DFT results

Within hybrid DFT (HSE06), RbAg7Ta4Nb4O24 (No. 107) is found to have a computed bandgap energy of 2.9 eV.
Within r2SCAN+rVV10, Rb2TaNiSe4 (No. 15) is found to have an incompressibility of 22 GPa.